## Ca4Al6WO16 [I-4]
r2SCAN results
powder d: 0.46 pm/V
largest d with pump and harmonic polarised alike: 0.62 pm/V
Miller ratio: 0.106 pm/V

## Ba2TiSe4 [P21/m]
r²SCAN+rVV10 results
remark: without LO-TO splitting
highest zone-center phonon frequency: 370 cm-1